| crystal | case | method | remark | result |
|---|---|---|---|---|
| uncoated rutile-phase SnO2(110) | ordered monolayer of the carboxylic acid C8H8O2 (R-COOH → RCOO* + H*, R = benzyl, H* on a surface anion), areal density 4.66 nm⁻², 2-molecule supercell | BEEF-vdW on rev-vdW-DF2 geometries | not checked against measurements; sensitive to the slab's thickness; not every molecule is bonded to the surface; protons moved, so the layer isn't quite the equation's product | per-molecule reaction energy ΔE_r (from the uncoated surface and gaseous reactant, ΔE_r < 0 favorable) -1.65 eV |
| bare Pt(111) surface | ordered monolayer of the amine C12H27N (R-NH2 → RNH2*, R = dodecyl), areal density 4.28 nm⁻², 2-molecule supercell | optB88-vdW on rev-vdW-DF2 geometries | not checked against measurements | per-molecule reaction energy ΔE_r (from the uncoated surface and gaseous reactant, ΔE_r < 0 favorable) -2.30 eV |
| bare Rh(111) surface | ordered monolayer of the alcohol C18H38O (R-OH → RO* + ½ H2, R = octadecyl), areal density 4.6 nm⁻², 2-molecule supercell | rev-vdW-DF2 | not checked against measurements | per-molecule reaction energy ΔE_r (from the uncoated surface and gaseous reactant, ΔE_r < 0 favorable) -1.78 eV; area-normalised energy of reaction between the uncoated substrate and the vapour (negative when exothermic) -8.2 eV/nm²; work function Φ of the uncoated substrate 5.46 eV |
| bare Al(111) surface | ordered monolayer of the thiol C11H24OS (R-SH → RS* + ½ H2, R = 11-hydroxyundecyl), areal density 4.84 nm⁻², 1-molecule supercell | BEEF-vdW on rev-vdW-DF2 geometries | not checked against measurements; a thicker slab binds a little more weakly | per-molecule reaction energy ΔE_r (from the uncoated surface and gaseous reactant, ΔE_r < 0 favorable) -1.61 eV |
| 4H-SiC(0001), with one OH on each top Si atom | ordered monolayer of the aminosilane C15H35NSi (O-H* + R-SiMe2(NMe2) → O-SiMe2R* + HNMe2, R = undecyl), areal density 2.04 nm⁻², 1-molecule supercell | rev-vdW-DF2 | not checked against measurements; on the hexagonally stacked one of this polytype's two terraces | per-molecule reaction energy ΔE_r (from the uncoated surface and gaseous reactant, ΔE_r < 0 favorable) -0.99 eV; area-normalised energy of reaction between the uncoated substrate and the vapour (negative when exothermic) -2.0 eV/nm² |
| bare TiN(100) | ordered monolayer of the thiol C6H5F9S (R-SH → RS* + ½ H2, R = 1H,1H,2H,2H-perfluorohexyl), 3.2 molecules per nm², 2 per cell | r²SCAN+rVV10 on rev-vdW-DF2 geometries | not checked against measurements | per-molecule reaction energy ΔE_r (from the uncoated surface and gaseous reactant, ΔE_r < 0 favorable) -1.86 eV; work function Φ of the uncoated substrate 2.79 eV |
| clean AlN(10-10) surface | ordered monolayer of the carboxylic acid C5H10O2 (R-COOH → RCOO* + H*, R = butyl, H* on a surface anion), areal density 2.59 nm⁻², 2-molecule supercell | BEEF-vdW on rev-vdW-DF2 geometries | not checked against measurements | per-molecule reaction energy ΔE_r (from the uncoated surface and gaseous reactant, ΔE_r < 0 favorable) -4.56 eV |
| bare Ru(0001) | ordered monolayer of the phosphonic acid C7H9O3P (R-PO(OH)2 → RPO3H* + ½ H2, R = benzyl), 4.54 molecules per nm², 2 per cell | r²SCAN+rVV10 on rev-vdW-DF2 geometries | not checked against measurements | per-molecule reaction energy ΔE_r (from the uncoated surface and gaseous reactant, ΔE_r < 0 favorable) -2.62 eV; work function Φ of the uncoated substrate 5.16 eV |
| Si(110) with every atop Si site capped by one H atom | ordered monolayer of the alkyne C6H10 (Si-H* + R-C≡CH → Si-CH=CHR*, R = butyl), areal density 3.19 nm⁻², 2-molecule supercell | BEEF-vdW on rev-vdW-DF2 geometries | not checked against measurements | per-molecule reaction energy ΔE_r (from the uncoated surface and gaseous reactant, ΔE_r < 0 favorable) -2.07 eV |
| bare Ir(111) surface | ordered monolayer of the carboxylic acid C7H5F9O2 (R-COOH → RCOO* + ½ H2, R = 1H,1H,2H,2H-perfluorohexyl), areal density 2.62 nm⁻², 1-molecule supercell | rev-vdW-DF2 | not checked against measurements; a thicker slab probably binds a little more strongly | per-molecule reaction energy ΔE_r (from the uncoated surface and gaseous reactant, ΔE_r < 0 favorable) -1.16 eV; area-normalised energy of reaction between the uncoated substrate and the vapour (negative when exothermic) -3.0 eV/nm² |
| bare Ni(111) surface | ordered monolayer of the carboxylic acid C5H10O2 (R-COOH → RCOO* + ½ H2, R = butyl), areal density 5.5 nm⁻², 2-molecule supercell | BEEF-vdW on rev-vdW-DF2 geometries | not checked against measurements | per-molecule reaction energy ΔE_r (from the uncoated surface and gaseous reactant, ΔE_r < 0 favorable) -0.68 eV; work function Φ of the uncoated substrate 5.28 eV |
| bare wurtzite ZnO(10-10) | ordered monolayer of the sulfonic acid C6H6O3S (R-SO3H → RSO3* + H*, R = phenyl, H* on a surface anion), areal density 2.39 nm⁻², 2-molecule supercell | r²SCAN+rVV10 on rev-vdW-DF2 geometries | not checked against measurements | per-molecule reaction energy ΔE_r (from the uncoated surface and gaseous reactant, ΔE_r < 0 favorable) -3.31 eV |
| bare CoSi2(111), ending in a Si-Co-Si trilayer | ordered monolayer of the amine C12H27N (R-NH2 → RNH2*, R = dodecyl), areal density 3.28 nm⁻², 2-molecule supercell | optB88-vdW on rev-vdW-DF2 geometries | not checked against measurements | per-molecule reaction energy ΔE_r (from the uncoated surface and gaseous reactant, ΔE_r < 0 favorable) -2.10 eV |
| TiO2(101) (anatase, clean surface) | ordered monolayer of the carboxylic acid C12H22O2 (R-COOH → RCOO* + H*, R = undec-10-enyl, H* on a surface anion), areal density 5.17 nm⁻², 2-molecule supercell | optB88-vdW on rev-vdW-DF2 geometries | not checked against measurements | per-molecule reaction energy ΔE_r (from the uncoated surface and gaseous reactant, ΔE_r < 0 favorable) -2.44 eV |
| bare Ag(111) surface | ordered monolayer of the carboxylic acid C13H10O2 (R-COOH → RCOO* + ½ H2, R = biphenyl-4-yl), areal density 3.47 nm⁻², 1-molecule supercell | rev-vdW-DF2 | not checked against measurements | per-molecule reaction energy ΔE_r (from the uncoated surface and gaseous reactant, ΔE_r < 0 favorable) -0.83 eV; area-normalised energy of reaction between the uncoated substrate and the vapour (negative when exothermic) -2.9 eV/nm²; work function Φ of the uncoated substrate 4.76 eV |
| bare tetragonal SrTiO3(001), TiO2-ended | ordered monolayer of the phosphonic acid C8H19O3P (R-PO(OH)2 → RPO3H* + H*, R = octyl, H* on a surface anion), 4.95 molecules per nm², 3 per cell | BEEF-vdW on rev-vdW-DF2 geometries | not checked against measurements; a proton has passed between the heads, so the equation gives their average form | per-molecule reaction energy ΔE_r (from the uncoated surface and gaseous reactant, ΔE_r < 0 favorable) -2.37 eV |
| bare monoclinic ZrO2(-111) | ordered monolayer of the phosphonic acid C12H24F3O3P (R-PO(OH)2 → RPO3H* + H*, R = 12,12,12-trifluorododecyl, H* on a surface anion), 4.51 molecules per nm², 2 per cell | BEEF-vdW on rev-vdW-DF2 geometries | not checked against measurements; a proton has passed between the heads, so the equation gives their average form | per-molecule reaction energy ΔE_r (from the uncoated surface and gaseous reactant, ΔE_r < 0 favorable) -2.43 eV |
| bare Ta(110) surface | ordered monolayer of the carboxylic acid C12H24O2 (R-COOH → RCOO* + ½ H2, R = undecyl), areal density 5.21 nm⁻², 2-molecule supercell | BEEF-vdW on rev-vdW-DF2 geometries | not checked against measurements; a carboxylate has bent over, and binds through its carbon too | per-molecule reaction energy ΔE_r (from the uncoated surface and gaseous reactant, ΔE_r < 0 favorable) -3.22 eV |
| clean RuAl(110) surface | ordered monolayer of the phosphonic acid C11H25O4P (R-PO(OH)2 → RPO3H* + ½ H2, R = 11-hydroxyundecyl), areal density 3.19 nm⁻², 2-molecule supercell | rev-vdW-DF2 | not checked against measurements; r2SCAN+rVV10's magnetism here may be an artefact | per-molecule reaction energy ΔE_r (from the uncoated surface and gaseous reactant, ΔE_r < 0 favorable) -2.89 eV; area-normalised energy of reaction between the uncoated substrate and the vapour (negative when exothermic) -9.2 eV/nm²; work function Φ of the uncoated substrate 4.97 eV |
| bare GaN(10-10) | ordered monolayer of the carboxylic acid C12H24O2 (R-COOH → RCOO* + H*, R = undecyl, H* on a surface anion), 2.43 molecules per nm², 2 per cell | BEEF-vdW on rev-vdW-DF2 geometries | not checked against measurements | per-molecule reaction energy ΔE_r (from the uncoated surface and gaseous reactant, ΔE_r < 0 favorable) -3.79 eV |
| pristine α-Al2O3(0001) | ordered monolayer of the phosphonic acid C11H26NO3P (R-PO(OH)2 → RPO3H* + H*, R = 11-aminoundecyl, H* on a surface anion), areal density 2.56 nm⁻², 1-molecule supercell | optB88-vdW on rev-vdW-DF2 geometries | not checked against measurements; protons moved, so the layer isn't quite the equation's product; includes a rearrangement of the surface | per-molecule reaction energy ΔE_r (from the uncoated surface and gaseous reactant, ΔE_r < 0 favorable) -5.67 eV |
| bare Au(111) | ordered monolayer of the alcohol C8H18O (R-OH → RO* + ½ H2, R = octyl), 4.58 molecules per nm², 1 per cell | BEEF-vdW on rev-vdW-DF2 geometries | not checked against measurements; without the herringbone reconstruction | per-molecule reaction energy ΔE_r (from the uncoated surface and gaseous reactant, ΔE_r < 0 favorable) 0.66 eV; work function Φ of the uncoated substrate 5.34 eV |
| clean NiAl(110) surface | ordered monolayer of the carboxylic acid C11H5F17O2 (R-COOH → RCOO* + ½ H2, R = 1H,1H,2H,2H-perfluorodecyl), areal density 2.47 nm⁻², 2-molecule supercell | optB88-vdW on rev-vdW-DF2 geometries | not checked against measurements | per-molecule reaction energy ΔE_r (from the uncoated surface and gaseous reactant, ΔE_r < 0 favorable) -2.67 eV |